* CaIr2Al9 (I41/amd): DFT-r2SCAN reflectivity at 450 nm 55 %, reflectivity at 550 nm 58 %, reflectivity at 633 nm 57 %, reflectivity at 650 nm 57 %
* Mg2GaGe (P21/m): DFT-r2SCAN imaginary part of the interband dielectric function at 0.5 eV 10, imaginary part of the interband dielectric function at 0.75 eV 7.1, imaginary part of the interband dielectric function at 1 eV 6.7, imaginary part of the interband dielectric function at 1.25 eV 7.5, imaginary part of the interband dielectric function at 1.5 eV 10, imaginary part of the interband dielectric function at 2 eV 18
* HgCdSe2 (Cm): r2SCAN+rVV10 5d orbital population per Hg atom (occupied states) 10, centre of gravity of the occupied Hg 5d states with respect to the top of the valence band -6.44 eV, 4d orbital population per Cd atom (occupied states) 10, centre of gravity of the occupied Cd 4d states with respect to the top of the valence band -8.12 eV, 4p orbital population per Se atom (occupied states) 5.1, centre of gravity of the occupied Se 4p states with respect to the top of the valence band -2.28 eV
* Li2MnF4 (P4322): DFT-HSE06 calculated band gap Eg 5.38 eV